Computed values

HSE12s run on monoclinic W7Mo5 (100) surface [C2/m], 20.0-Å-thick slab finished: vacuum work function = 4.68 eV
DFT-LDA run on monoclinic Y5SiSe5 (010) surface [C2/m], 8.5-Å-thick slab finished: vacuum work function = 3.74 eV
hybrid DFT (HSE06) run on ScRhAu2 [I-4m2], (100) surface, 8.1 Å film finished: vacuum work function = 4.10 eV
DFT (PBEsol) run on OsGa2 [Fddd], (001) surface, 6.5 Å film finished: vacuum work function = 4.69 eV
rev-vdW-DF2 run on orthorhombic SrAs (100) surface [Immm], 11.4-Å-thick slab finished: vacuum work function = 3.10 eV
hybrid DFT (HSE06) run on hexagonal Nb3Se4 (0001) surface [P63/m], 8.6-Å-thick slab (remark: doubtful) finished: vacuum work function = 4.29 eV
HSEsol run on Mg5Rh6Bi, (010) film, about 13 Å thick ({110} on the underlying cubic axes), with Li for the outermost Mg finished: vacuum work function = 4.09 eV
DFT (PBEsol) run on NaCl-type GaTe (110) surface, 6.1-Å-thick slab finished: vacuum work function = 4.65 eV
DFT (r2SCAN) run on orthorhombic RuCoNi (010) surface [Pmm2], 8.9-Å-thick slab (remark: doubtful) finished: vacuum work function = 4.68 eV
DFT (r2SCAN) run on Sc4PtAu2Zn [R-3m], (11-20) surface, 4.7 Å film finished: vacuum work function = 3.72 eV
DFT-LDA run on MoNi2, (001) film, thickness ≈ 8 Å, indexed as {0001} in the underlying hexagonal cell, Pd substituted for the outermost Ni finished: vacuum work function = 5.40 eV
optB88-vdW run on Au3Ag2In [P2/m], (001) surface, 6.4 Å film (remark: doubtful: the k-mesh, or the interpolation on it, may be too coarse) finished: vacuum work function = 4.81 eV